r2SCAN+rVV10 run on CsMg4SbTe3 in P21, (001) surface finished: semilocal ionization energy = 6.65 eV, EA (semi-local DFT) = 4.38 eV
DFT-r2SCAN run on NbOsSi in Pnma, (111) surface finished: electron work function = 4.5 eV
DFT-PBEsol run on bismuth vanadium tetraoxide in I4_1/acd, tetragonal finished: calculated lowest direct bandgap = 2.82 eV
r2SCAN+rVV10 run on CdMg2Se3 in Cc, monoclinic finished: formation energy per atom = -1.2 eV/atom
DFT-r2SCAN run on Ti3Sc3N5 in P2_1/c, monoclinic, (102)-oriented surface finished: electron work function = 2.9 eV
DFT-r2SCAN run on yttrium oxytungstate in P4_2/mnm, tetragonal finished: elastic shear modulus = 73 GPa, modulus of elasticity in tension = 191 GPa
r2SCAN+rVV10 run on Cs4CdSb4As10 in C2 finished: V/N = 40 Å³ per atom
r2SCAN+rVV10 run on K2CdTe2 in Ibam finished: mass density = 3.96 g/cm3, E_compound − E_competing phases = -25 meV atom⁻¹, atomization energy per atom = 2.66 eV/atom